At the PBEsol level, AgSeS [Pmn21] shows a net magnetic moment μ of 0.00 μB per atom.

According to r2SCAN, KBa4Nb3S12 (potassium barium niobium sulfide) [P1, No. 1] has a net magnetic moment μ of 0.00 μB per atom.

At the r2SCAN level, intermetallic MgCuGa5 [P4/mmm, No. 123] shows a net magnetic moment μ of 0.00 μB per atom.

At the r2SCAN level, La2CF [R-3m, No. 166] shows a net magnetic moment μ of 0.00 μB per atom.

According to r2SCAN, Rb2ZnGeO4 [Cmc21, No. 36] has a net magnetic moment μ of 0.00 μB per atom.

According to r2SCAN, CaRh2As2 (calcium rhodium arsenide) [I4/mmm, No. 139] (remark: the magnetic order is undecided) has a net magnetic moment μ of 0.00 μB per atom.

According to r2SCAN+U, ordered KMg0.5Zn0.5F3 [Fm-3m, No. 225] has a net magnetic moment μ of 0.00 μB per atom.

According to r2SCAN, CaHf2S4 [C2/m] has a net magnetic moment μ of 0.00 μB per atom.